First-principles data

Formula, Space group, Functional, Remark, ΔE_f [eV/atom], measured
Cd2HgBe2Te5, R3m, TM, -, -0.2, -
Ag5Sn2, P4/mmm, WC, doubtful: it includes the strain energy of another functional's geometry, 0.1, -
F2LuO6ScSe2, Pm, optB88-vdW, doubtful: it includes the strain energy of another functional's geometry, -2.5, -
AgAuZr, I4mm, r2SCAN+SOC, -, -0.4, -
I2Sr2Te, P-3m1, rVV10, -, -1.9, -
MgSrNF, R3m, r²SCAN, -, -1.9, -
Mg2Pt3Zr, P4/mmm, HSE06, -, -1.0, -
wurtzite aluminium arsenide, P63mc, PET-OMAD-S (machine-learned potential), -, -0.4, AlAs (F-43m): formation enthalpy = -27.8 kcal/mol (298 K)
Co6MoTa, P4/mmm, r2SCAN+rVV10, -, 0.0, -
La3Sn, I4/mmm, GGA-PBEsol, -, -0.5, -
CuGaMgRh, F-43m, r2SCAN+SOC, -, -0.4, -
CsPbGaCl6, P312, MACE-MPA-0+D3(BJ) (machine-learned potential), -, -1.5, -
PtSr2Zn, Amm2, r²SCAN, -, -0.6, -
BInNP, R3m, WC, -, -0.2, -
BeCdGeO3S, P1, r2SCAN+D3(BJ), doubtful: it includes the strain energy of another functional's geometry, -1.7, -
CaMg7Se8, F-43m, r²SCAN, -, -1.5, -